Computed values

DFT (r2SCAN) gives WMnAcNaO6 (Pc) a shear modulus of 55 GPa and a modulus of elasticity of 144 GPa.

DFT (r2SCAN) predicts that Ni2Sr2SiP (Cmc21) has a shear modulus of 36 GPa and a modulus of elasticity of 93 GPa.

r²SCAN+U predicts that TlCu3Ni3GaP8O28 (P1) has a shear modulus of 48 GPa and a modulus of elasticity of 121 GPa.

r²SCAN+rVV10 gives Cu5C3N (P3m1) a shear modulus of 110 GPa and a modulus of elasticity of 283 GPa.

DFT (r2SCAN) gives antiperovskite GaNi3N a shear modulus of 72 GPa and a modulus of elasticity of 195 GPa.

DFT (r2SCAN) gives Zn6PdRh7Te (P4mm) a shear modulus of 71 GPa and a modulus of elasticity of 188 GPa.

r²SCAN+U+rVV10 predicts that MoCoTeO6 (P21212) has a shear modulus of 36 GPa and a modulus of elasticity of 92 GPa.

DFT (PBEsol) gives Cd2Ti (P-3m1) a shear modulus of 18 GPa and a modulus of elasticity of 49 GPa.